Ru3Ir2Si5 (C2/m) by r2SCAN => average distance from the Ru site to its first coordination shell 2.619 Å
Ru2Mo2Si3Ge (P4mm) by r2SCAN (remark: doubtful: a label or description may not fit the structure that was computed) => average distance from the Ru site to its first coordination shell 2.677 Å